DFT results

crystal & symmetry & functional & result \\
\hline
monoclinic C11H9N5O & P21 & r2SCAN+rVV10 & O-site V_zz -13.7 ×10²¹ V/m²; electric field gradient asymmetry η at the oxygen nucleus 0.42; magnitude of the O quadrupole coupling constant 8.46 MHz; highest pure quadrupole resonance frequency of oxygen 2.46 MHz \\
trigonal Rb2HfAs2S6 & P-3 & r2SCAN+rVV10 & S-site V_zz 15.3 ×10²¹ V/m²; electric field gradient asymmetry η at the sulfur nucleus 0.11; magnitude of the S quadrupole coupling constant 25.6 MHz; highest pure quadrupole resonance frequency of sulfur 12.8 MHz \\
tetragonal CaCu12 & I4/mmm & r2SCAN meta-GGA & Ca-site V_zz 0.13 ×10²¹ V/m²; electric field gradient asymmetry η at the calcium nucleus 0.00; magnitude of the Ca quadrupole coupling constant 0.133 MHz; highest pure quadrupole resonance frequency of calcium 0.028 MHz \\
hexagonal LaHICl & P63mc & r2SCAN+rVV10 & Cl-site V_zz -0.31 ×10²¹ V/m²; electric field gradient asymmetry η at the chlorine nucleus 0.00; magnitude of the Cl quadrupole coupling constant 0.603 MHz; highest pure quadrupole resonance frequency of chlorine 0.301 MHz \\